LaIr$_{2}$Al$_{9}$ [P6/mmm], (30$\bar{3}$1) slab by r2SCAN meta-GGA => surface energy σ 1.27 J/m2
ZnAl2SiN4 [Pc], (230) surface by r2SCAN meta-GGA (remark: may be polar) => surface energy σ 2.25 J/m2